1. Si dangling bond with three Si back-bonds in the near-interface region of Si(001) covered by HfO2, 0.6 Å into the Si from interface 1, the upper (001) face of Si against HfO2, total charge 0, reaction: Si-H + H′2 → Si-H′ + HH′: r²SCAN+rVV10 (remark: one path at one site in one model; an end point may not be fully relaxed; the same calculation in HSE06 missed its lab check) ΔE = E_final − E_initial 0.11 eV
2. T4-type C adatom (directly above a second-layer C) with a dangling bond backed by three Si, near SiO2 on the polar faces of 4H-SiC, 0.5 Å into the amorphous SiO2 from interface 1, the Si face, (0001), of 4H-SiC against SiO2, total charge 0, reaction: among the atoms of C• + H2O, a step that breaks Si-C and O-H and forms C-H: HISS (remark: one path at one site in one model; the start is hardly a minimum; not checked against measurements) ΔE = E_final − E_initial -3.49 eV